Al3GaTlAs5 in Imm2, no. 44
functional: DFT-PBEsol
theoretical direct band gap: 0.489 eV

InSbSe3 in Cmc21
functional: r2SCAN+D3(BJ)-ATM
ΔEf: -0.47 eV per atom

Ru3CuNi2Pt2 in Fmmm, no. 69
functional: PET-OMat-S (machine-learned potential)
ΔEf: 0.12 eV per atom

AgAuK2S2 in C2/m, no. 12
functional: DFT-HSE06
remark: doubtful
harmonic average of the effective mass of holes over crystal directions: 0.456 mₑ

CdLaMg2P3 in P63/mmc, no. 194
functional: PET-MAD-S 1.6 (machine-learned potential)
ΔEf: -0.96 eV per atom

InCd2Co4Mn in Pmmm, no. 47
functional: DFT-r2SCAN
remark: doubtful; without LO-TO splitting
ω_max(Γ): 254 1/cm

ZrSn2S3Se3 in P3m1, +0.5% biaxial strain in the (0001) plane
functional: r2SCAN+D3(BJ)
theoretical Eg: 0.84 eV

Sr2ZrTiN4 in P4mm
functional: HSE03
theoretical Eg: 1.79 eV

YCuAu4 in R3m
functional: DFT-HSE06
theoretical Eg: 0.00 eV

CuH2N in P-421m, no. 113
functional: rVV10
ΔEf: 0.20 eV per atom

TaMoAsP in Imm2
functional: PET-OMat-S (machine-learned potential)
mean atomic volume: 16.1 Å³/atom

Pd3CdMgSi in R3m, no. 160, +1.6% uniaxial strain along [1-100]
functional: DFT-PBEsol
electronic DOS in a window of about ±0.2 eV centered on the Fermi energy: 0.214 states/eV per atom
E_strained − E_unstrained: 2.003 meV atom⁻¹
longitudinal stress in uniaxial tension (+) or compression (−): 2.469 GPa